Computed values

1. C12H12N2O4S2 [C2/c, #15]: r2SCAN+rVV10 EFG tensor eigenvalue V_zz for N -6.42 ×10²¹ V/m², η of the EFG at N 0.57, absolute value of the nuclear quadrupole coupling constant of nitrogen 3.17 MHz, highest nuclear quadrupole resonance frequency of nitrogen 2.83 MHz, EFG tensor eigenvalue V_zz for S -20.9 ×10²¹ V/m², η of the EFG at S 0.72
2. Y10NiAl3 [P63/mmc]: r2SCAN meta-GGA EFG tensor eigenvalue V_zz for Ni 10.1 ×10²¹ V/m², η of the EFG at Ni 0.00, absolute value of the nuclear quadrupole coupling constant of nickel 39.7 MHz, highest nuclear quadrupole resonance frequency of nickel 19.9 MHz, EFG tensor eigenvalue V_zz for Al -1.34 ×10²¹ V/m², η of the EFG at Al 0.94
3. Ba2MgS3 [Pnma, #62]: r2SCAN+rVV10 EFG tensor eigenvalue V_zz for Mg 0.34 ×10²¹ V/m², η of the EFG at Mg 0.43, absolute value of the nuclear quadrupole coupling constant of magnesium 1.65 MHz, highest nuclear quadrupole resonance frequency of magnesium 0.480 MHz
4. NaH3As2O7 [C2/m]: r2SCAN meta-GGA EFG tensor eigenvalue V_zz for Na -0.93 ×10²¹ V/m², η of the EFG at Na 0.39, absolute value of the nuclear quadrupole coupling constant of sodium 2.33 MHz, highest nuclear quadrupole resonance frequency of sodium 1.20 MHz